First-principles data

- Ag2NiY3 [P4/mmm]: MACE-MPA-0 (machine-learned potential) bulk modulus 67 GPa
- AlRh3La2 [R-3m]: DFT-HSE06 theoretical band gap 0.0 eV
- NiLiNaRbO2 [I-4m2]: DFT-PBEsol theoretical band gap 0.0 eV
- CH7N7O4 [Pc], +1.5% biaxial strain in the (001) plane: rVV10 energy relative to the unstrained cell 0.213 meV/atom, mean in-plane stress, positive in tension 0.245 GPa
- carbon diselenide (CSe2) [Cmce]: PET-OMat-S+D3(BJ) (machine-learned potential) (remark: doubtful: it relaxed to a cell whose proportions differ from the given one's by over 8%) formation energy 0.7 eV/atom
- Sn3ZrS7Te [P3m1], under uniaxial strain of +1.6% in the [1-100] direction: rev-vdW-DF2 density of states within about 0.4 eV of the Fermi level 0.208 states/eV per atom, energy relative to the unstrained cell 1.565 meV/atom, uniaxial stress, positive in tension 1.360 GPa
- Pb2SBr2 [R-3m]: rev-vdW-DF2 formation energy -0.9 eV/atom
- LiNi5P [P4/mmm]: DFT-r2SCAN density of states within about 0.2 eV of the Fermi level 0.818 states/eV per atom, spin polarisation near the Fermi level -58.38 %, largest spin moment on one atom 0.500 μB